First-principles data

## Y-substituted anatase TiO2 with 2 Y on the Ti sublattice and 1 vacancy on the O sublattice per 8 f.u., relaxed to zero stress, lowest-energy configuration sampled, SG P1, axes as in ideal anatase, a ≤ b
DFT (LDA) results
remark: the same calculation in PBEsol on the r2SCAN+rVV10 structure missed its lab check; the anatase cell is probably only metastable; the anatase cell is partly reconstructed
optical permittivity along a: 5.28
optical permittivity along b: 5.15
optical permittivity along c: 5.32

## coherent rutile TiO2/SiO2 multilayer with periodic (110) stacking, 1 and 3 cation planes in turn, stress-free, space group Pmc21, the ideal rutile cell's axes a ≤ b
DFT (LDA) results
remark: the same calculation in PBEsol on the r2SCAN+rVV10 structure missed its lab check
optical permittivity along a: 4.33
optical permittivity along b: 4.33
optical permittivity along c: 4.88

## rock-salt MgO, (001) film at 0% biaxial strain, space group Fm-3m, pseudocubic axes a ≤ b
DFT-PBEsol results
remark: the same calculation in PBEsol on the r2SCAN+rVV10 structure missed its lab check
optical permittivity along a: 3.17
optical permittivity along b: 3.17
optical permittivity along c: 3.17

## SrZrO3 perovskite, (001) film, biaxial ε∥ = 0%, SG Pnma, pc axes a ≤ b
PBEsol on r2SCAN+rVV10 geometries results
remark: this method missed its lab check
optical permittivity along a: 4.67
optical permittivity along b: 4.65
optical permittivity along c: 4.68

## TiO2:Y,H (rutile, 1 Y_Ti + 1 H_i in 16 f.u.), lowest-energy configuration found, relaxed to zero stress, space group P1, parent rutile axes with a ≤ b
DFT (LDA) results
remark: the same calculation in PBEsol on the r2SCAN+rVV10 structure missed its lab check; the rutile cell can't hold a distortion that may lower it
optical permittivity along a: 6.95
optical permittivity along b: 6.98
optical permittivity along c: 8.15

## SrTiO3 perovskite, (110) film clamped to the lattice of SrNbO3, space group Cc, pseudocubic axes a ≤ b
PBEsol on r2SCAN+rVV10 geometries results
remark: this method missed its lab check
optical permittivity along a: 5.86
optical permittivity along b: 5.86
optical permittivity along c: 5.51

## a (001) superlattice of rock-salt SrO and BaO, 2 and 2 cation planes in turn, stress-free, space group P4/nmm, pseudocubic axes a ≤ b
DFT-PBEsol results
remark: the same calculation in PBEsol on the r2SCAN+rVV10 structure missed its lab check
optical permittivity along a: 4.13
optical permittivity along b: 4.13
optical permittivity along c: 4.07

## anatase TiO2 with 4 Ti replaced by Si in a supercell of 8 formula units, SG P2221, 1 SQS cell, unstressed, ideal-anatase axes a ≤ b
DFT (LDA) results
remark: the same calculation in PBEsol on the r2SCAN+rVV10 structure missed its lab check
optical permittivity along a: 5.00
optical permittivity along b: 5.00
optical permittivity along c: 4.92